Calculated properties

Calculations on an O atom (bonded to 2 In and 1 Ga; to 2 In, 1 Ga and 1 Zn without the defect; 2.96 Å from the defect) at interstitial H (charge -1; as H on metal; nearest metals Zn at 1.5 Å, Ga at 2.5 Å, Ga at 2.7 Å, In at 2.9 Å and Ga at 3.0 Å) in amorphous InGaZnO4 (cooled at 3 K/ps) with r²SCAN (remark: not checked against measurements; a learned potential made the glass; usually not the lowest form at this charge; includes a lasting rearrangement of the glass; without the cell's charged background, about 0.2 eV higher per unit of positive charge; with the core hole its sign may differ) yield an initial-state O 1s binding energy relative to the average for oxygen in the defect-free film of 0.10 eV and a change in the atom's initial-state O 1s binding energy on introducing the defect of -0.47 eV.